First-principles data

free-standing (101) slab of tetragonal (P42/nmc) HfO2 with 6 cation layers, indexed on a 3.6 × 3.6 × 5.2 Å cell, bare, doped with 1 Zr for Hf per 45 Å² cell, dopants in the second cation layer by r2SCAN+rVV10 (remark: not checked against measurements; the doped film is only metastable) -> solution energy (taking up monoclinic ZrO2 and giving off monoclinic HfO2) -0.050 eV per Zr, change in the vacuum level difference across the slab relative to the undoped slab (surface closer to the dopants minus surface farther away) 0.00 eV